First-principles data

KO$_8$S$_2$Y in R32 | HSE06 | magnetic moment per atom 0.00 μB/atom
ScF3 in Pnma | r2SCAN | magnetic moment per atom 0.00 μB/atom
As$_2$LaNaRb$_2$ in Ibam | r2SCAN | magnetic moment per atom 0.00 μB/atom
Ga$_2$Pd$_2$Sr in I4/mmm | r2SCAN | magnetic moment per atom 0.00 μB/atom
Rb5Nb4VO15 in P1 | r2SCAN+rVV10 | magnetic moment per atom 0.00 μB/atom
AlGaNi$_2$Sn in P3m1 | PBE | magnetic moment per atom 0.00 μB/atom
KInBi2 in Imm2 | PBE | magnetic moment per atom 0.00 μB/atom
C$_3$Cl$_3$N$_3$ in C2/c | r2SCAN+rVV10 | magnetic moment per atom 0.00 μB/atom
AgCuMn$_2$PbTe$_4$ in Cmc2$_1$ | r2SCAN | magnetic moment per atom 0.00 μB/atom
CsCr2Cl4F3 in I41/amd | r2SCAN+U+rVV10 | magnetic moment per atom 0.00 μB/atom
CuGdK$_2$Mo$_2$O$_{10}$ in P$\bar{1}$ | HSE06 | magnetic moment per atom 0.00 μB/atom
Ga$_3$H$_3$P$_4$ in R3m | r2SCAN | magnetic moment per atom 0.00 μB/atom
CoF$_6$W in R$\bar{3}$ | r2SCAN+U | magnetic moment per atom 0.12 μB/atom
PbSeSnTe in R3m | r2SCAN+rVV10 | magnetic moment per atom 0.00 μB/atom
Ag$_2$HfMnSe$_4$ in I$\bar{4}$2m | PBE | magnetic moment per atom 0.00 μB/atom
Cu2ZnGeTe4 in Pmn21 | r2SCAN | magnetic moment per atom 0.00 μB/atom
Mo$_3$O$_8$Zn$_2$ in R3m | r2SCAN+D4 | magnetic moment per atom 0.00 μB/atom
RhTe6Br3 in R-3c | r2SCAN+D4 | magnetic moment per atom 0.00 μB/atom
Na$_2$O$_3$Pt in C2/c | PBE | magnetic moment per atom 0.00 μB/atom
Tl2Cu3Pd3O8 in C2/c | HSE06+D3 | magnetic moment per atom 0.00 μB/atom
Li2PrSb2 in P-3m1 | r2SCAN+rVV10 (remark: 4f moments left out) | magnetic moment per atom 0.00 μB/atom
B$_3$H$_8$K in Cmcm | r2SCAN | magnetic moment per atom 0.00 μB/atom
orthorhombic N$_2$SnZn in Pna2$_1$ | HSE06 | magnetic moment per atom 0.00 μB/atom
Al$_2$BaGeSi in I4mm | r2SCAN | magnetic moment per atom 0.00 μB/atom